Calculated properties

We ran DFT (r2SCAN) on the CsNbO$_6$Te(0001) surface (space group P312, #149) and found that its ionization potential is 5.4 eV.
We ran r2SCAN+rVV10 on the (112) surface of AcCuSb2 (space group I4/mmm) and found that its surface energy σ is 0.9 J/m2.
When CoMn$_3$Mo$_2$N$_6$ (space group R3m, #160) is calculated with DFT (r2SCAN), the formation energy from the elements is -0.5 eV/atom.
We ran DFT (r2SCAN) on B$_2$InTi$_2$ (space group P$\bar{6}$m2, #187) and found that its formation energy from the elements is -0.8 eV/atom.
When Mg3Zn8SiTe12 (space group P1) is calculated with HSEsol, the cell volume per atom is 29 Å3/atom.
When As$_2$GeO$_7$ (space group C2, #5) is calculated with G₀W₀@r2SCAN (with r2SCAN's spin-orbit coupling added), the theoretical G0W0+SOC direct band gap is 5.55 eV and the lowest direct bandgap relative to the fundamental bandgap (one-shot GW with spin-orbit interaction) is 0.00 eV.
We ran HSE06, as a correction to r2SCAN+rVV10 on the BS$_4$W(001) surface (space group P2$_1$, #4) (against: water) and found that its IP_HSE06 is 5.87 eV and its EA (HSE06) is 3.42 eV.
When Cu$_2$LaNdO$_2$Se$_2$ (space group Pmma, #51) is calculated with hybrid DFT (HSE06) (remark: 4f levels left out), the theoretical E$_g$^dir is 2.56 eV and the theoretical SOC-corrected band gap is 2.49 eV.
We ran DFT (r2SCAN) on Ti2W3SbAs9 (space group C2/m) and found that its cell volume per atom is 18 Å3/atom.
When the (210) surface of Mn5O8 (space group P4332) is calculated with r2SCAN+U, the surface energy σ is 1.2 J/m2.
We ran DFT (r2SCAN) on MnSe$_{12}$TiW$_4$ (space group P$\bar{6}$, #174) (remark: the magnetic order is undecided) and found that its net magnetization is 0.1 μB per atom.
We ran DFT (r2SCAN) on the Cu$_2$S$_2$Se$_2$SiZn(100) surface (space group C2, #5) and found that its ionization potential is 4.9 eV.
When GaIrLiTa (space group F$\bar{4}$3m, #216) is calculated with r2SCAN+rVV10, the E$_{compound}$ − E$_{competing}$ phases is -101 meV atom⁻¹.
When β-NaFeO2-type GaLiS$_2$ is calculated with DFT (r2SCAN), the shear modulus is 24 GPa and the tensile modulus is 62 GPa.
We ran r2SCAN+rVV10 on Ba$_2$CuHfO$_3$P (space group P4/nmm, #129) and found that its net magnetization is 0.0 μB per atom.
We ran r2SCAN+rVV10 on the HgO$_3$V(01$\bar{1}$) surface (space group P$\bar{1}$, #2) and found that its ionization potential is 7.8 eV.